DFT results

According to r2SCAN+rVV10, AgZn2AlSe4 [#82] (face: (1 1 0)) has a surface energy γ of the (110) face with its energetically favored termination of 0.59 J/m^2 and a work function Φ of the (110) surface (lowest-energy termination) of 5.93 eV.